First-principles data

Formula & Symmetry & Theory & Bulk modulus [GPa] & expt. \\
\hline
Sc$_{4}$InN$_{5}$ & C2/m, monoclinic & PET-MAD-S 1.6+D3(BJ) (machine-learned potential) & 196 & - \\
platinum & Fm$\bar{3}$m, cubic & MACE-MPA-0 (machine-learned potential) & 250 & bulk modulus = 278.3 GPa (298 K, isothermal) \\
Ti$_{2}$PtNiSi$_{2}$ & Pmc2$_{1}$, orthorhombic & DFT-PBE & 180 & - \\
HfZrSiGeO$_{8}$ & I$\bar{4}$, tetragonal & MACE-MPA-0 (machine-learned potential) & 217 & - \\
ScInN$_{2}$ & R$\bar{3}$m, rhombohedral & DFT-PBEsol & 201 & - \\
Li$_{4}$Zn$_{4}$Sb$_{3}$P & P$\bar{4}$3m, cubic & PET-MAD-S 1.6 (machine-learned potential) & 47 & - \\
NaLi$_{3}$Cl$_{4}$ & Pm$\bar{3}$m, cubic & PET-OMat-S (machine-learned potential) & 30 & - \\
PdAuSn$_{8}$ & C222, orthorhombic & DFT-PBEsol & 65 & - \\
Li$_{7}$Mg & Im$\bar{3}$m, cubic & PET-MAD-S 1.6 (machine-learned potential) & 14 & - \\
spinel Sc$_{2}$ZnO$_{4}$ & - & rigid-ion Morse (force field) & 168 & - \\
Si$_{3}$Ge$_{5}$ & P$\bar{4}$3m, cubic & PET-OMat-S (machine-learned potential) & 69 & - \\
Lu$_{2}$InAl$_{2}$As & Amm2, orthorhombic & DFT-PBE & 72 & - \\
TiNiGe$_{2}$ & Pmn2$_{1}$, orthorhombic & DFT-PBE & 108 & - \\
LiMg$_{3}$Ag$_{4}$ & Im$\bar{3}$m, cubic & PET-OMat-S (machine-learned potential) & 57 & - \\
TiSiN$_{2}$O & Cm, monoclinic & SevenNet-0 (machine-learned potential) & 121 & - \\
Al$_{3}$GaPSb$_{3}$ & Amm2, orthorhombic & DFT-PBEsol & 57 & - \\